According to r2SCAN, SrCaRh2Ge2 (space group P4mm) has an interband ε2 (3 eV) of 10 and an interband ε2 (5 eV) of 5.6.
According to r²SCAN+rVV10, TlAgZn2Cl6 (space group C2/c) has a band centre from the valence band top (filled shells, Zn 3d) of -5.96 eV, an electrons per atom (filled shells, Cl 3p) of 5.6 and a band centre from the valence band top (filled shells, Cl 3p) of -2.54 eV.
At the r²SCAN+rVV10 level, InTeF (space group P2_1/m) shows a volume of 24.9 Å³/atom.
At the r²SCAN+rVV10 level, Rb2AsCl5 (space group I4mm) shows an electron effective mass of 1.10 m_e.
According to r²SCAN+rVV10, TlCaZnBr5 (space group C2/c) has an electrons per atom (filled shells, Tl 6s) of 2.0, a band centre from the valence band top (filled shells, Tl 6s) of -3.03 eV, an electrons per atom (filled shells, Tl 6p) of 0.8, an electrons per atom (filled shells, Zn 3d) of 10, a band centre from the valence band top (filled shells, Zn 3d) of -5.56 eV and an electrons per atom (filled shells, Br 4p) of 5.6.
According to r²SCAN+rVV10, Fr2NaHoBr6 (space group Fm-3m) has an electron density of states mass of 4.1 m_e, an effective density of conduction states at 300 K of 2.1e+20 per cm³, a distance to the next conduction band of 0.00 eV, a hole mass of 1.9 m_e, a hole density of states mass of 7.3 m_e and an effective density of valence states at 300 K of 5e+20 per cm³.
According to r²SCAN+rVV10, Ta3Te2 (space group I4/mmm) has a mean interband ε2 from 800 to 2500 nm of 19.
According to r2SCAN, Sr3MgV2O9 (space group P-3m1) has a volume of 11.6 Å³/atom.